First-principles data

We ran r2SCAN+rVV10 on glassy As$_{33}$S$_{14}$Se$_{53}$ (remark: a learned potential made the glass) and found that its density is 4.15 g/cm³.